First-principles data

compound; space group; functional; result; experiment
Rh3Se4; C2/m; optB86b-vdW; "density 8.07 g/cm^3; E_compound − E_competing phases 42 meV atom⁻¹; Fermi-level density of states 0.61 per eV per atom"; -
ZrN; P63/mmc; r2SCAN; "density 7.23 g/cm^3; E_coh 7.18 eV per atom; Fermi-level density of states 0.099 per eV per atom"; "ZrN (Fm-3m): density = 7.35 g/cm³ (theoretical full density); ZrN (cubic, Fm-3m): cohesive energy = 7.51 eV per atom (atomization energy from thermochemical data at 298 K)"
tetragonal PbGe4Si3; I-42m, no. 121; r2SCAN+rVV10; "density 5.21 g/cm^3; E_compound − E_competing phases 115 meV atom⁻¹; E_coh 4.11 eV per atom"; -
tetragonal La2MgO4; P4_2/ncm, no. 138; r2SCAN; "density 6.31 g/cm^3; E_compound − E_competing phases 33 meV atom⁻¹; E_coh 6.44 eV per atom"; -